DFT results

We ran r2SCAN+U on BaMn2O3 [Immm] (at 600 K) and found that its 50% quantile of the κL-weighted phonon frequency distribution for a 100 nm grain size is 79 cm⁻¹ and its 90% quantile of the κL-weighted phonon frequency distribution for a 100 nm grain size is 309 cm⁻¹.
We ran DFT (r2SCAN) on O9Pt3Sr2 [I23] (temp. 300 K) and found that its 50% quantile of the κL-weighted phonon frequency distribution for a 100 nm grain size is 54 cm⁻¹ and its 90% quantile of the κL-weighted phonon frequency distribution for a 100 nm grain size is 151 cm⁻¹.
When Mg2GaO2(BO3) [Pbam] (at 300 K) is calculated with DFT (r2SCAN), the 50% quantile of the κL-weighted phonon frequency distribution for a 100 nm grain size is 138 cm⁻¹ and the 90% quantile of the κL-weighted phonon frequency distribution for a 100 nm grain size is 309 cm⁻¹.
We ran r2SCAN+rVV10 on Hg2MgTe3 [Cc] (temp. 300 K) and found that its 50% quantile of the κL-weighted phonon frequency distribution for a 100 nm grain size is 21 cm⁻¹ and its 90% quantile of the κL-weighted phonon frequency distribution for a 100 nm grain size is 68 cm⁻¹.
When ClH2O2Yb [P21/m] (temp. 300 K) is calculated with r2SCAN+rVV10, the 50% quantile of the κL-weighted phonon frequency distribution for a 100 nm grain size is 73 cm⁻¹ and the 90% quantile of the κL-weighted phonon frequency distribution for a 100 nm grain size is 167 cm⁻¹.
When CaLa2O6Zr [R3] (temp. 600 K) is calculated with DFT (r2SCAN), the 50% quantile of the κL-weighted phonon frequency distribution for a 100 nm grain size is 54 cm⁻¹ and the 90% quantile of the κL-weighted phonon frequency distribution for a 100 nm grain size is 168 cm⁻¹.
When mückeite (BiCuNiS3) (temp. 300 K) is calculated with DFT (r2SCAN), the 50% quantile of the κL-weighted phonon frequency distribution for a 100 nm grain size is 34 cm⁻¹ and the 90% quantile of the κL-weighted phonon frequency distribution for a 100 nm grain size is 119 cm⁻¹.
We ran DFT (r2SCAN) on Be2MgS3 [Cc] (temp. 600 K) and found that its 50% quantile of the κL-weighted phonon frequency distribution for a 100 nm grain size is 105 cm⁻¹ and its 90% quantile of the κL-weighted phonon frequency distribution for a 100 nm grain size is 258 cm⁻¹.